Simulation summary

We ran G0W0@ωB97X-D3(BJ)//ωB97X-D3(BJ) on gaseous Ta(NMe2) (name: (dimethylamido)tantalum) (remark: not checked against measurements) and found that its negative of the energy of occupied level 13 relative to vacuum, counted from the highest, degenerate levels grouped is 23.1 eV and its negative of the energy of occupied level 14 relative to vacuum, counted from the highest, degenerate levels grouped is 27.5 eV. When gaseous Mo(OMe)4 (name: tetramethoxomolybdenum) is calculated with G0W0@ωB97X-D3(BJ)//ωB97X-D3(BJ) (remark: not checked against measurements; a ground state's spin is unsure), the negative of the energy of occupied level 13 relative to vacuum, counted from the highest, degenerate levels grouped is 16.2 eV, the negative of the energy of occupied level 14 relative to vacuum, counted from the highest, degenerate levels grouped is 21.9 eV and the negative of the energy of occupied level 15 relative to vacuum, counted from the highest, degenerate levels grouped is 30.1 eV. We ran G0W0@ωB97X-D3(BJ)//ωB97X-D3(BJ) on gaseous Ir(PF3) (name: (trifluorophosphine)iridium) (remark: not checked against measurements) and found that its negative of the energy of occupied level 13 relative to vacuum, counted from the highest, degenerate levels grouped is 22.4 eV, its negative of the energy of occupied level 14 relative to vacuum, counted from the highest, degenerate levels grouped is 38.0 eV and its negative of the energy of occupied level 15 relative to vacuum, counted from the highest, degenerate levels grouped is 39.6 eV. We ran G0W0@ωB97X-D3(BJ)//ωB97X-D3(BJ) on gaseous Hf(MeCp)Me(OMe) (name: methoxo(methyl)(methylcyclopentadienyl)hafnium) (remark: not checked against measurements) and found that its negative of the energy of occupied level 13 relative to vacuum, counted from the highest, degenerate levels grouped is 15.3 eV, its negative of the energy of occupied level 14 relative to vacuum, counted from the highest, degenerate levels grouped is 16.8 eV, its negative of the energy of occupied level 15 relative to vacuum, counted from the highest, degenerate levels grouped is 17.7 eV, its negative of the energy of occupied level 16 relative to vacuum, counted from the highest, degenerate levels grouped is 18.1 eV, its negative of the energy of occupied level 17 relative to vacuum, counted from the highest, degenerate levels grouped is 20.7 eV and its negative of the energy of occupied level 18 relative to vacuum, counted from the highest, degenerate levels grouped is 21.5 eV. We ran G0W0@ωB97X-D3(BJ)//ωB97X-D3(BJ) on gaseous FeF2(CO)3 (name: tricarbonyldifluoroiron) (remark: not checked against measurements) and found that its negative of the energy of occupied level 13 relative to vacuum, counted from the highest, degenerate levels grouped is 14.3 eV, its negative of the energy of occupied level 14 relative to vacuum, counted from the highest, degenerate levels grouped is 15.4 eV, its negative of the energy of occupied level 15 relative to vacuum, counted from the highest, degenerate levels grouped is 15.5 eV, its negative of the energy of occupied level 16 relative to vacuum, counted from the highest, degenerate levels grouped is 15.7 eV, its negative of the energy of occupied level 17 relative to vacuum, counted from the highest, degenerate levels grouped is 16.0 eV and its negative of the energy of occupied level 18 relative to vacuum, counted from the highest, degenerate levels grouped is 16.6 eV. When gaseous Ni(PF3)4 (name: tetrakis(trifluorophosphine)nickel) is calculated with G0W0@ωB97X-D3(BJ)//ωB97X-D3(BJ) (remark: not checked against measurements), the negative of the energy of occupied level 13 relative to vacuum, counted from the highest, degenerate levels grouped is 38.5 eV and the negative of the energy of occupied level 14 relative to vacuum, counted from the highest, degenerate levels grouped is 40.0 eV. We ran G0W0@ωB97X-D3(BJ)//ωB97X-D3(BJ) on gaseous SiMe(OEt)2 (name: diethoxo(methyl)silicon) (remark: not checked against measurements) and found that its negative of the energy of occupied level 13 relative to vacuum, counted from the highest, degenerate levels grouped is 14.3 eV, its negative of the energy of occupied level 14 relative to vacuum, counted from the highest, degenerate levels grouped is 14.4 eV, its negative of the energy of occupied level 15 relative to vacuum, counted from the highest, degenerate levels grouped is 14.7 eV, its negative of the energy of occupied level 16 relative to vacuum, counted from the highest, degenerate levels grouped is 16.2 eV, its negative of the energy of occupied level 17 relative to vacuum, counted from the highest, degenerate levels grouped is 16.4 eV and its negative of the energy of occupied level 18 relative to vacuum, counted from the highest, degenerate levels grouped is 16.7 eV. When gaseous MoCp2Br (name: bromobis(cyclopentadienyl)molybdenum) is calculated with G0W0@ωB97X-D3(BJ)//ωB97X-D3(BJ) (remark: not checked against measurements), the negative of the energy of occupied level 13 relative to vacuum, counted from the highest, degenerate levels grouped is 14.1 eV, the negative of the energy of occupied level 14 relative to vacuum, counted from the highest, degenerate levels grouped is 14.1 eV, the negative of the energy of occupied level 15 relative to vacuum, counted from the highest, degenerate levels grouped is 14.4 eV, the negative of the energy of occupied level 16 relative to vacuum, counted from the highest, degenerate levels grouped is 17.9 eV, the negative of the energy of occupied level 17 relative to vacuum, counted from the highest, degenerate levels grouped is 18.2 eV and the negative of the energy of occupied level 18 relative to vacuum, counted from the highest, degenerate levels grouped is 18.6 eV. When gaseous Si(nBu)Cl3 (name: butyltrichlorosilane) is calculated with G0W0@ωB97X-D3(BJ)//ωB97X-D3(BJ), the negative of the energy of occupied level 13 relative to vacuum, counted from the highest, degenerate levels grouped is 16.6 eV, the negative of the energy of occupied level 14 relative to vacuum, counted from the highest, degenerate levels grouped is 17.5 eV and the negative of the energy of occupied level 15 relative to vacuum, counted from the highest, degenerate levels grouped is 19.8 eV. We ran G0W0@ωB97X-D3(BJ)//ωB97X-D3(BJ) on gaseous TiCp2Cl (name: chlorobis(cyclopentadienyl)titanium) (remark: not checked against measurements) and found that its negative of the energy of occupied level 13 relative to vacuum, counted from the highest, degenerate levels grouped is 17.8 eV, its negative of the energy of occupied level 14 relative to vacuum, counted from the highest, degenerate levels grouped is 18.2 eV, its negative of the energy of occupied level 15 relative to vacuum, counted from the highest, degenerate levels grouped is 22.7 eV, its negative of the energy of occupied level 16 relative to vacuum, counted from the highest, degenerate levels grouped is 22.8 eV and its negative of the energy of occupied level 17 relative to vacuum, counted from the highest, degenerate levels grouped is 27.2 eV. We ran G0W0@ωB97X-D3(BJ)//ωB97X-D3(BJ) on gaseous HfCpBr2 (name: dibromo(cyclopentadienyl)hafnium) (remark: not checked against measurements) and found that its negative of the energy of occupied level 13 relative to vacuum, counted from the highest, degenerate levels grouped is 18.7 eV, its negative of the energy of occupied level 14 relative to vacuum, counted from the highest, degenerate levels grouped is 23.1 eV, its negative of the energy of occupied level 15 relative to vacuum, counted from the highest, degenerate levels grouped is 23.3 eV and its negative of the energy of occupied level 16 relative to vacuum, counted from the highest, degenerate levels grouped is 27.8 eV. We ran G0W0@ωB97X-D3(BJ)//ωB97X-D3(BJ) on gaseous MoCl4(NH2) (name: amidotetrachloromolybdenum) (remark: not checked against measurements) and found that its negative of the energy of occupied level 13 relative to vacuum, counted from the highest, degenerate levels grouped is 13.7 eV, its negative of the energy of occupied level 14 relative to vacuum, counted from the highest, degenerate levels grouped is 14.0 eV, its negative of the energy of occupied level 15 relative to vacuum, counted from the highest, degenerate levels grouped is 14.1 eV, its negative of the energy of occupied level 16 relative to vacuum, counted from the highest, degenerate levels grouped is 14.4 eV, its negative of the energy of occupied level 17 relative to vacuum, counted from the highest, degenerate levels grouped is 15.5 eV and its negative of the energy of occupied level 18 relative to vacuum, counted from the highest, degenerate levels grouped is 18.3 eV. We ran G0W0@ωB97X-D3(BJ)//ωB97X-D3(BJ) on gaseous Ti(CH2tBu)Cl3 (name: trichloro(neopentyl)titanium) (remark: not checked against measurements) and found that its negative of the energy of occupied level 13 relative to vacuum, counted from the highest, degenerate levels grouped is 15.9 eV, its negative of the energy of occupied level 14 relative to vacuum, counted from the highest, degenerate levels grouped is 18.2 eV, its negative of the energy of occupied level 15 relative to vacuum, counted from the highest, degenerate levels grouped is 22.3 eV, its negative of the energy of occupied level 16 relative to vacuum, counted from the highest, degenerate levels grouped is 22.5 eV, its negative of the energy of occupied level 17 relative to vacuum, counted from the highest, degenerate levels grouped is 24.5 eV and its negative of the energy of occupied level 18 relative to vacuum, counted from the highest, degenerate levels grouped is 26.1 eV. When gaseous AlMe(NMe2) (name: (dimethylamido)(methyl)aluminium) is calculated with G0W0@ωB97X-D3(BJ)//ωB97X-D3(BJ) (remark: not checked against measurements), the negative of the energy of occupied level 13 relative to vacuum, counted from the highest, degenerate levels grouped is 21.9 eV, the negative of the energy of occupied level 14 relative to vacuum, counted from the highest, degenerate levels grouped is 22.7 eV and the negative of the energy of occupied level 15 relative to vacuum, counted from the highest, degenerate levels grouped is 27.2 eV. We ran G0W0@ωB97X-D3(BJ)//ωB97X-D3(BJ) on gaseous OsF3 (name: osmium trifluoride) (remark: not checked against measurements) and found that its negative of the energy of occupied level 13 relative to vacuum, counted from the highest, degenerate levels grouped is 17.3 eV, its negative of the energy of occupied level 14 relative to vacuum, counted from the highest, degenerate levels grouped is 17.9 eV, its negative of the energy of occupied level 15 relative to vacuum, counted from the highest, degenerate levels grouped is 18.5 eV, its negative of the energy of occupied level 16 relative to vacuum, counted from the highest, degenerate levels grouped is 36.8 eV and its negative of the energy of occupied level 17 relative to vacuum, counted from the highest, degenerate levels grouped is 37.5 eV. We ran G0W0@ωB97X-D3(BJ)//ωB97X-D3(BJ) on gaseous Bi(SH)2 (name: bis(sulfanyl)bismuth) (remark: not checked against measurements) and found that its negative of the energy of occupied level 13 relative to vacuum, counted from the highest, degenerate levels grouped is 22.8 eV.